r2SCAN predicts that orthorhombic CuCoZr2Ge2 [Pmc21] has a volume of 15.9 Å³ per atom.

r2SCAN gives the (11-22) surface plane of hexagonal Dy5Ge3C [P63/mcm] a work function of 3.48 eV.

r2SCAN+rVV10 gives monoclinic Ge3AsP2 [C2/m] an exfoliation energy of 18.5 meV/Å² and an exfoliation energy without the dispersion term of 3.71 meV/Å².

a hydrogen-like model (on r2SCAN's band mass) gives Ga-site Mg in tetragonal GaInN2 [I-42d] (remark: a hydrogen-like estimate) a defect's acceptor level, above the valence-band top of 0.04 eV and a defect's deepest level, from the nearer band edge of 0.04 eV.

r2SCAN predicts that the (1 0 1) surface plane of monoclinic Sn4Cu4La7SrO24 [Pm] has a surface energy of 1.17 J/m².

r2SCAN gives tetragonal Al4Fe8Tb [I4/mmm] (remark: 4f moments left out) a largest atomic moment of 2.83 μB, a magnetisation of 1.21 T, a size of the spin polarisation at Fermi level of 29 % and a lead of parallel spins over the best other order of 81 meV per magnetic atom.

r2SCAN+rVV10 gives hexagonal GaZnCr4C2 [P-6m2] a volume of 11.2 Å³ per atom.

HSE06+D3 predicts that monoclinic Sn3BaS4 [P21/m] has a calculated least direct gap of 1.08 eV, a calculated band gap with spin-orbit coupling of 1.04 eV, a density of 5.28 g/cm³ and an energy above competing phases of 44 meV/atom.

the study of a defect in HSE06 (with r2SCAN's lattice and size correction) predicts that interstitial Fe in MgB7 [Imma] has a defect's donor level by HSE06, below the conduction-band bottom of 0.68 eV and a defect's deepest level by HSE06, from the nearer band edge of 0.76 eV.

r2SCAN gives trigonal Sc6B [P-31m] a volume of 23.0 Å³ per atom.

r2SCAN predicts that Ba8SrAu4TaO16 [P1] has a volume of 18.3 Å³ per atom.

r2SCAN+rVV10 gives orthorhombic PdScSi [Pnma] a density of 6.06 g/cm³, an energy above competing phases of -24 meV/atom, a cohesive energy of 5.51 eV/atom and a states at Fermi level of 0.52 per eV per atom.

HSE06 gives monoclinic Be7Cd24PbO32 [Cm] a net magnetic moment of 0.00 μB per atom.

r2SCAN+rVV10 predicts that rhombohedral Sn3Bi2Te2S4 [R-3m] has a bulk modulus of 39 GPa.

HSE06 predicts that NbAsO4 [Pnna] has a calculated least direct gap of 4.10 eV, a calculated band gap with spin-orbit coupling of 3.71 eV, a density of 4.78 g/cm³ and an energy above competing phases of 67 meV/atom.

optB86b-vdW predicts that rhombohedral DyKTe2 [R-3m] has a density of 5.45 g/cm³ and an energy above competing phases of -147 meV/atom.

HSE06 gives cubic titanium orthosilicate (TiSiO4) [F-43m] a calculated least direct gap of 6.10 eV.

the study of doping limits (r2SCAN, against HSE06's band edges) gives orthorhombic InB3O6 [Ibam] a n-type doping limit below the conduction-band bottom of -0.05 eV.

r2SCAN predicts that the (0 1 1) surface plane of orthorhombic Zn3Ni13 [Amm2] has a surface energy of 2.05 J/m².

r2SCAN predicts that the (1 0 0) surface plane of orthorhombic TiGdO3 has an adsorption energy of H by r2SCAN of -0.902 eV.

r2SCAN gives the (1 1 2) surface plane of tetragonal Al6PdMg [P4/mmm] a work function of 4.20 eV.

HSE06 predicts that tetragonal Zn4CdTe4S [I-4] has a calculated least direct gap of 2.10 eV and a calculated band gap with spin-orbit coupling of 1.84 eV.

r2SCAN+rVV10 predicts that hexagonal Pt5Pr [P6/mmm] has a share of the equilibrium shape on {0001} of 4.9 %.

r2SCAN predicts that a neutral Sc monovacancy in cubic ScY3O6 [Ia-3] has a change of the net moment by a vacancy of 1 μB.

r2SCAN predicts that trigonal Mg2BaN2 [P-3m1] has a density of 4.52 g/cm³, an energy above competing phases of 79 meV/atom and a cohesive energy of 3.75 eV/atom.

r2SCAN+rVV10 predicts that trigonal BiSiTe3 [P-31m] has a volume of 33.7 Å³ per atom.

r2SCAN+rVV10 gives MgCd2ZnTe4 [I-4] a bulk modulus of 44 GPa.

DD-r2SCANH predicts that tetragonal ErSF [P4/nmm] (remark: 4f levels left out) has an excess of the least direct gap over the band gap by DD-r2SCANH of 0.00 eV.

r2SCAN gives orthorhombic Ba2Si5N8 [Pmn21] a formation energy of -1.37 eV per atom.

HSE06 gives tetragonal Zn2SeS [P-4m2] a calculated least direct gap of 2.81 eV and a calculated band gap with spin-orbit coupling of 2.71 eV.

r2SCAN gives the (0 6 1) surface plane of orthorhombic InNi2Gd2 [Cmmm] a surface energy of 1.22 J/m².

r2SCAN+rVV10 gives the (1 0 0) surface plane of orthorhombic InPdSr [Pnma] a work function of 2.52 eV.